Computed values

Formula  Symmetry  Case  Theory  Remark  Result
polar Pca2₁ phase of Hf0.5Zr0.5O2 with 6.25 cat.% Sr and 6.25 cat.% W  -  stress-free, one quasi-random Hf14Zr14Sr2W2O64 cell, lowest unconstrained path found for polarization reversal in 32 formula units  DFT (LDA)  not checked against measurements  switching barrier 18.5 meV per formula unit
heavily Pb-doped In2O3 (Ia-3) with 1.56% substitution on the In sublattice (4.8×10²⁰ cm⁻³)  -  periodic array of neutral dopants, site beside 6 O, at the undoped r2SCAN lattice, site symmetry 2, no spin-orbit coupling  DFT (r2SCAN)  not checked against measurements; another form is close in energy, and other methods may prefer it  shift of the valence band edge on doping (aligned at the host's cores) -0.019 eV; spectral weight kept by the valence band edge 99 %; share of the valence band edge on Pb 0.0 %; shift of the conduction band edge on doping (aligned at the host's cores) -0.146 eV; spectral weight kept by the conduction band edge 93 %; share of the conduction band edge on Pb 5.6 %
NbC  Fm-3m  vacancy-assisted Cr migration, on Nb's site, paired with a vacancy of Nb  DFT (r2SCAN)  this method missed its lab check  activation energy of diffusion at a fixed vacancy concentration 4.58 eV
α-cristobalite SiO2(101) surface with 2.4 trimethylsiloxy and 2.4 OH groups per nm²  -  band of the antisymmetric Si-C stretch of CH3 bonded to Si (mixed with the rock of CH3 bonded to Si; motion of the slab's own bonds; one mode per cell) at the reacting site before the step O-H* + HfCl4 → O-HfCl3* + HCl, 1.6 nm² cell  r²SCAN+rVV10  not checked against measurements; one of several forms of this termination; less sure, as it couples to atoms that were held  infrared intensity (per cell, field normal to the surface) 3.1 km/mol
amorphous In-Ga-Zn-O (In:Ga:Zn = 5:1:6)  -  In atom (bonded to 5 O; 3.78 Å from the defect) at an O vacancy holding one H (charge -1; as H on metal; the missing O was bonded to 2 In and 2 Zn; nearest metals Zn at 2.0 Å, In at 2.0 Å, Zn at 2.2 Å, In at 2.4 Å and Zn at 3.1 Å)  DFT (r2SCAN)  such values missed their lab check, which had only other elements; a learned potential made the glass; it may ionize in a larger cell; metals trap two of the electrons, and in HSE06 such forms are almost never as stable as charge +1; the sign means little, as η is near 1  quadrupole coupling C_Q of ¹¹⁵In -265 MHz; field-gradient asymmetry η 0.99
symmetric [1-100]-tilt grain boundary on (11-21) in hcp Ti  -  pulled along its normal at 0 K with the lateral lattice held, 36-site bicrystal 5.1 Å across at its narrowest with boundaries 13 Å apart, 520 eV cutoff, strain counted from the clean bicrystal's length, tension positive  DFT (r2SCAN)  a lower structure of the boundary may exist; the cell's two boundaries interact  normal stress (at 30% strain) 18.0 GPa; normal stress (at 33% strain) 18.5 GPa
SiH2I2* scission to SiH2I* + I* over Ni-terminated δ-phase Ni2Si (100) (lattice axes b < a < c) carrying 2.9 preadsorbed PF3 per nm²  -  1.05 nm² cell  harmonic transition-state theory on r²SCAN+rVV10//rev-vdW-DF2  the same calculation in rev-vdW-DF2 missed its lab check on clean surfaces' barriers; the layer rearranges into a higher form than its reference, and a lower one may exist  log10 of the backward rate constant in s⁻¹ (300 °C, per site at unit coverages) 1.4; log10 of the reaction probability per collision from the gas (300 °C, if the layer doesn't block it) 0.0
overall reaction Mo(C6H6)2(g) + 6NH3(g) = Mo(s) + C6H6(g) + 6HCN(g) + 9H2(g)  -  -  ωB97M(2) with measured sublimation enthalpies  the same calculation in ωB97M-V missed its lab check  reaction enthalpy at 298 K 9.19 eV